Computed values

1. Cl-terminated Si(100)-(2×1) (one Cl per dimer atom), etch step (*Si)2(*SiCl)SiCl + H2O(g) → (*Si)2(*SiCl)Si(OH) + HCl(g) (H2O replacing Cl), 1.18 nm² cell: r2SCAN+rVV10 (remark: its k-points omit Γ, so the gap may be too wide) lowest unoccupied level of the slab (after the step, with any gaseous product gone, relative to vacuum) -4.52 eV